| formula | symmetry | case | functional | remark | work function Φ [eV] |
|---|---|---|---|---|---|
| HfWO4 (100) | P4/nmm | thickness t = 5.3 Å | LDA | doubtful: the cells may differ in a second way, such as a distortion that only some of them made, so their differences needn't come from the stated change | 3.40 |